First-principles data

diamond-cubic Ge [Fd-3m], Nb on Ge's site, net spin 1 μB at charge 0 and 2 μB at charge -1; DFT-r2SCAN (remark: one charge would lose its carrier to a band; this method missed its lab check); (0/1-) thermodynamic transition level above the valence band edge: -0.01 eV; (0/1-) thermodynamic transition level below the conduction band edge: 0.46 eV
gallium phosphide (GaP), Ti_i defect; DFT-HSE06 (remark: a lower state may be missing; less sure for a partly filled d or f shell; this method missed its lab check); (2+/1+) thermodynamic transition level above the valence band edge: 0.70 eV; (2+/1+) thermodynamic transition level below the conduction band edge: 1.56 eV; (1+/0) thermodynamic transition level above the valence band edge: 2.08 eV; (1+/0) thermodynamic transition level below the conduction band edge: 0.18 eV